Computed values

## Cs2IrClBr5 (I4mm), (100) surface, 3.7 Å film
DFT-HSE06 results
net spin moment: 0.1 μB/atom

## Ag$_2$MnCr$_2$S$_6$(110) surface (C2/m, No. 12), 10.1 Å film
HLE16 results
net spin moment: 0.8 μB/atom

## MnPd$_4$(001) surface (I4/m, No. 87), 7.8 Å film
DFT-HSE06 results
remark: not the ground state
net spin moment: 1.1 μB/atom

## RhCo2Pt (I-4m2), (100) surface, 7.4 Å film
DFT-PBEsol results
net spin moment: 1.2 μB/atom

## PuRu(110) surface (Pm$\bar{3}$m, No. 221), 4.7 Å film
WC results
remark: doubtful
net spin moment: 2.2 μB/atom

## MnFe$_2$Pt(100) surface (I4/mmm, No. 139), 5.4 Å film
DFT-HSE06 results
remark: not the ground state
net spin moment: 2.7 μB/atom

## FePdNi (I4mm, No. 107)
DFT-PBEsol results
net spin moment: 1.2 μB/atom

## TaNb$_2$VN$_4$(11$\bar{2}$0) surface (P$\bar{6}$m2, No. 187), 5.8 Å film
DFT-r2SCAN results
remark: doubtful
net spin moment: 0.0 μB/atom